[r2SCAN+rVV10] Si(100)-(2×1), with one H on each dimer atom, reaction Si-H* + Hf(MeCp)2Me(OMe) → Si-Hf(MeCp)2(OMe)* + CH4 (Hf(MeCp)2Me(OMe) = methoxo(methyl)bis(methylcyclopentadienyl)hafnium), 1.18 nm² cell: length of the new Hf-Si bond in the product = 2.87 angstrom